## Ga₆Cr₂Zr₃ (Pmmn), (011) surface plane
r²SCAN results
work function: 4.28 eV

## Ga₃MnMg₂ (Cmcm), (112) surface plane
r²SCAN results
work function: 3.78 eV